formula  space group  system  measured  method  remark  result
CuF (cuprous fluoride)  Fm-3m  -  -  optB88-vdW  -  electronic DOS in a window of about ±0.2 eV centered on the Fermi energy 1.214 states/eV per atom; average band velocity magnitude at EF 1.473 10⁵ m/s
AlBNP  P-6m2  +3% [11-20] uniaxial strain  -  LDA  doubtful: the gap is so narrow that the bands may be crossed or inverted  computed direct band gap 0.430 eV
WS2 (tungsten disulphide)  -  2D sheet, in-plane εxx = εyy = +3%  -  HSE06  -  computed energy band gap 1.87 eV
2H-carborundum  -  hexagonal wurtzite as starting point  SiC (β (cubic), F-43m): bulk modulus = 224 GPa  PBEsol+D3(BJ)  -  bulk modulus 225 GPa
GeSi2O6  C222  biaxial ε∥ = -2.4%, (001) plane  -  PBE  -  strain energy per atom 6.171 meV per atom; average in-plane stress (tensile positive) -2.760 GPa
tetragonal bismuthyl iodide  -  biaxial ε∥ = -0.8%, (001) plane  unstrained BiOI (P4/nmm): smallest direct gap = 1.94 eV (298 K, optical absorption)  HSE06@PBE  -  computed direct band gap 2.672 eV
Ca2YTaF12  C222  -  -  LDA  doubtful  electron band mass 7.00 mₑ
Ca2SeTe  R-3m  biaxial ε∥ = -2%, (10-10) plane  -  HSE06@PBE  -  computed energy band gap 2.38 eV
NiSi2 (nickel disilicide)  Fm-3m  -  -  PBE  -  electronic DOS in a window of about ±0.2 eV centered on the Fermi energy 0.303 states/eV per atom; average band velocity magnitude at EF 6.837 10⁵ m/s; Voigt–Reuss–Hill shear modulus 47.97 GPa; polycrystalline Young's modulus (Hill) 129.6 GPa; elastic stiffness coefficient c11 181.3 GPa; elastic stiffness coefficient c12 126.8 GPa
Ge7Si  P3m1  -2.25% uniaxial strain along [11-20], other dimensions held  -  Tersoff (force field)  without LO-TO splitting  maximum zone-center phonon frequency (no LO-TO splitting) 440 cm^-1
SrMgGe  F-43m  -  -  vdW-DF-cx  -  harmonic mean of the directional hole effective masses 1.837 mₑ; Voigt–Reuss–Hill shear modulus 18.11 GPa; polycrystalline Young's modulus (Hill) 46.53 GPa; elastic stiffness coefficient c11 82.93 GPa; elastic stiffness coefficient c12 12.53 GPa
Sn2Si2CGe3  R3m  -  -  PBEsol  -  a-axis length 3.910 Å; c lattice constant 38.90 Å; D_calc 5.063 g cm⁻³; mean nearest-neighbour distance 2.299 Å; minimum first-shell coordination distance d_min of Ge 2.394 Å; longest Ge–neighbour distance in the first coordination sphere 2.634 Å